Calculated properties

formula, space group, system, theory, remark, result
wurtzite ZnO, P63mc, "Te on O's site, net spin 1 μB at charge +1 and 0 μB at charge 0", HSE06 + one-dimensional multiphonon theory, "other routes probably dominate; such values missed their lab check badly, and real capture can be far faster", direct multiphonon capture cross-section at 300 K (electron capture at charge +1) 6.7e-21 cm²; direct multiphonon capture cross-section at 150 K (electron capture at charge +1) 1.2e-21 cm²; direct multiphonon capture cross-section at 450 K (electron capture at charge +1) 3.3e-20 cm²; direct multiphonon capture coefficient at 300 K (electron capture at charge +1) 1.6e-13 cm³/s; activation energy of the capture cross-section near 300 K (electron capture at charge +1) 0.09 eV
InGaZnO4, P2/m, "Si on Ga's site next to Zn on Ga's site, with its cations ordered, net spin 1 μB at charge +1 and 0 μB at charge 0", r²SCAN + one-dimensional multiphonon theory with HSE06 coupling, "one charge would lose its carrier to a band; from an extrapolated curve; such values missed their lab check badly, and real capture can be far faster", direct multiphonon capture cross-section at 300 K (hole capture at charge 0) 4.5e-18 cm²
zinc-blende GaAs, F-43m, "Zn on Ga's site next to a vacancy of Ga, net spin 2 μB at charge 0 and 1 μB at charge -1", HISS + one-dimensional multiphonon theory with HSE06 coupling, "the same atoms are lower as another defect; it has rearranged away from the named sites; one vibration describes it poorly; such values missed their lab check badly, and real capture can be far faster", direct multiphonon capture cross-section at 300 K (electron capture at charge 0) 2.2e-20 cm²
sinoite (disilicon dinitride oxide), -, "scandium-on-silicon substitution, net spin 1 μB at charge 0 and 0 μB at charge -1", HSE06 + one-dimensional multiphonon theory, "from an extrapolated curve; near or past the s-wave limit, so it only shows fast capture; such values missed their lab check badly, and real capture can be far faster", direct multiphonon capture cross-section at 300 K (hole capture at charge -1) 2.6e-12 cm²; direct multiphonon capture cross-section at 150 K (hole capture at charge -1) 5.4e-12 cm²; direct multiphonon capture cross-section at 450 K (hole capture at charge -1) 1.6e-12 cm²; direct multiphonon capture coefficient at 300 K (hole capture at charge -1) 2e-05 cm³/s; activation energy of the capture cross-section near 300 K (hole capture at charge -1) -0.03 eV
monoclinic ZrO2, P21/c, "Pb on Zr's site, net spin 0 μB at charge 0 and 1 μB at charge -1", DD-r²SCAN + one-dimensional multiphonon theory with HSE06 coupling, "one charge is never the lowest (negative U); from an extrapolated curve; such values missed their lab check badly, and real capture can be far faster", direct multiphonon capture cross-section at 300 K (electron capture at charge 0) 2.5e-17 cm²
beta-trisilicon tetranitride, -, "carbon-on-silicon substitution complexed with a boron-on-silicon substitution, net spin 2 μB at charge +1 and 1 μB at charge 0, in a metastable form at charge +1", HSE06 + one-dimensional multiphonon theory, "such values missed their lab check badly, and real capture can be far faster", direct multiphonon capture cross-section at 300 K (hole capture at charge 0) 2.4e-15 cm²; direct multiphonon capture cross-section at 150 K (hole capture at charge 0) 3e-15 cm²; direct multiphonon capture cross-section at 450 K (hole capture at charge 0) 2.3e-15 cm²; direct multiphonon capture coefficient at 300 K (hole capture at charge 0) 2.7e-08 cm³/s; activation energy of the capture cross-section near 300 K (hole capture at charge 0) 0.00 eV
zinc-blende CdTe, F-43m, "Ge on Cd's site, net spin 1 μB at charge +1 and 0 μB at charge 0", HSE06 + one-dimensional multiphonon theory, "other routes probably dominate; depends on where the coupling is taken; such values missed their lab check badly, and real capture can be far faster", direct multiphonon capture cross-section at 300 K (hole capture at charge 0) 1.4e-20 cm²; direct multiphonon capture cross-section at 150 K (hole capture at charge 0) 9.7e-23 cm²; direct multiphonon capture cross-section at 450 K (hole capture at charge 0) 1.2e-19 cm²; direct multiphonon capture coefficient at 300 K (hole capture at charge 0) 1.8e-13 cm³/s; activation energy of the capture cross-section near 300 K (hole capture at charge 0) 0.16 eV
wurtzite beryllium monoxide, -, "boron-on-beryllium substitution, net spin 1 μB at charge 0 and 0 μB at charge -1", r²SCAN + one-dimensional multiphonon theory with HSE06 coupling, "one charge is never the lowest (negative U); such values missed their lab check badly, and real capture can be far faster", direct multiphonon capture cross-section at 300 K (electron capture at charge 0) 9.7e-15 cm²
4H-carborundum, P63mc, "interstitial hydrogen complexed with a phosphorus-on-carbon substitution, on the quasi-cubic site of C, net spin 1 μB at charge +1 and 0 μB at charge 0, in a metastable form at charge +1", HISS + one-dimensional multiphonon theory with HSE06 coupling, "one charge is never the lowest (negative U); near or past the s-wave limit, so it only shows fast capture; such values missed their lab check badly, and real capture can be far faster", direct multiphonon capture cross-section at 300 K (hole capture at charge 0) 4e-14 cm²
anatase TiO2, I41/amd, "Mg on Ti's site, net spin 1 μB at charge +1 and 0 μB at charge 0", DD-r²SCAN + one-dimensional multiphonon theory with HSE06 coupling, "the same atoms are lower as another defect; other routes probably dominate; such values missed their lab check badly, and real capture can be far faster", direct multiphonon capture cross-section at 300 K (electron capture at charge +1) 2e-22 cm²
rutile SnO2, P42/mnm, "vanadium (V, which isn't a vacancy) on Sn's site, net spin 1 μB at charge 0 and 2 μB at charge -1", r²SCAN + one-dimensional multiphonon theory with HSE06 coupling, "one charge would lose its carrier to a band; other routes probably dominate; such values missed their lab check badly, and real capture can be far faster", direct multiphonon capture cross-section at 300 K (hole capture at charge -1) 2.8e-24 cm²
zincblende gallium monophosphide, F-43m, "nickel-on-gallium substitution, net spin 3 μB at charge 0 and 2 μB at charge -1", r²SCAN + one-dimensional multiphonon theory with HSE06 coupling, "from an extrapolated curve; such values missed their lab check badly, and real capture can be far faster", direct multiphonon capture cross-section at 300 K (hole capture at charge -1) 5.1e-16 cm²